1. bare Ge(001)-2×1 surface, neutral N atom on Ge's site, 1.28 nm² cell: r²SCAN+rVV10 mean N–host bond length with N in the top atomic layer 1.92 Å, bond length averaged over all bonds from a second-atomic-layer N atom to the host lattice 2.08 Å, mean bond length of N to its host neighbors in the third layer below a dimer row 2.06 Å, mean N–host bond length in the fourth atomic layer (between the dimer rows) 2.13 Å, mean N–host bond length in the fourth atomic layer (under a dimer row) 2.08 Å, mean bond length ⟨d(N–host)⟩ for N at a site in the 6th atomic layer 2.12 Å
2. clean GaSb (110) facet, reaction N (adatom) + Sb (top layer) → N (top layer) + Sb (adatom) (incorporation of an adatom), 1.58 nm² cell: r²SCAN+rVV10 mean bond length ⟨d(N–host)⟩ in the adatom configuration 1.96 Å
3. Si(001)-(2×1)-Br surface, neutral N atom on Si's site, 2.36 nm² cell: r²SCAN+rVV10 (remark: includes a rearrangement of the surface) mean host–N bond length for substitutional N in the third atomic layer between the dimer rows 1.84 Å, mean bond length of N to its host neighbors in the third layer below a dimer row 1.82 Å, mean N–host bond length in the fourth atomic layer (between the dimer rows) 1.84 Å, mean N–host bond length in the fourth atomic layer (under a dimer row) 1.83 Å, mean bond length ⟨d(N–host)⟩ for N at a site in the 6th atomic layer 1.84 Å